| crystal | symmetry | functional | result |
|---|---|---|---|
| RbLiZnO$_2$ | P3m1 | PET-OMAD-S (machine-learned potential) | elastic constant C44 40.39 GPa; Poisson's ratio (Hill average) 0.252; longitudinal speed of sound in a polycrystal 5.218 km/s; transverse speed of sound in a polycrystal 3.006 km/s; elastic Debye temperature 419.5 K |
| MoWAl | I4mm | r2SCAN+SOC | density of states within about 0.2 eV of the Fermi level 0.742 states/eV per atom; mean Fermi velocity 3.605 10⁵ m/s |